compound, symmetry, functional, remark, result
Sr₂Ir₂O₇, Fd-3m, r²SCAN, "metallic, and in good metals electrons carry most of the heat", K/μ 2.06; longitudinal sound velocity 6.00 km/s; transverse sound velocity 3.26 km/s; average acoustic velocity 3.63 km/s; Debye temp. 461 K; minimum lattice thermal conductivity κ_min 1.3 W m⁻¹ K⁻¹
SrPdAgSn₂, I-4m2, r²SCAN, -, partial DOS of Sr 4d states at EF per eV and Sr atom 0.47; partial DOS of Pd 4d states at EF per eV and Pd atom 0.31; partial DOS of Ag 4d states at EF per eV and Ag atom 0.079; partial DOS of Sn 5s states at EF per eV and Sn atom 0.052; partial DOS of Sn 5p states at EF per eV and Sn atom 0.54
Co6RhPt, P-6m2, r²SCAN, -, absorption cross section per unit volume of a small sphere in water from 400 to 700 nm 9.5 μm²/μm³; absorption cross section per unit volume of a small sphere in water from 700 to 1350 nm 3.2 μm²/μm³
Ca2Mg2Zn, R-3m, r²SCAN, -, absorption cross section per unit volume of a small sphere in water from 400 to 700 nm 23 μm²/μm³; absorption cross section per unit volume of a small sphere in water from 700 to 1350 nm 3.2 μm²/μm³
Cu2HgGeTeSe3, Cm, r2SCAN+rVV10, -, ⟨q_Bader⟩(Cu) 0.37 e; ⟨q_Bader⟩(Hg) 0.34 e; ⟨q_Bader⟩(Ge) 0.82 e; ⟨q_Bader⟩(Te) -0.21 e; ⟨q_Bader⟩(Se) -0.56 e
MnNi3Ga, C2/c, r²SCAN, -, electric field gradient (EFG) Vzz at manganese nuclei -0.87 ×10²¹ V/m²; Mn-site field-gradient asymmetry parameter 0.43; Mn quadrupolar coupling magnitude 6.98 MHz; highest-frequency Mn NQR line 2.02 MHz; electric field gradient (EFG) Vzz at gallium nuclei 0.28 ×10²¹ V/m²; Ga-site field-gradient asymmetry parameter 0.40
Na₃La₂NpSe₆, C2/m, r2SCAN+rVV10, -, electron DOS effective mass 1.4 m0; effective DOS Nc (T = 300 K) 4.3e+19 cm⁻³; splitting between the lowest CB and the next like-spin CB 0.21 eV; mh 11 m0; hole density-of-states effective mass 9.4 m0; effective density of states in the valence band at 300 K 7.2e+20 cm⁻³
Y₅Mg₄Al₄, I4/m, r²SCAN, -, elastic stiffness C16 7.3 GPa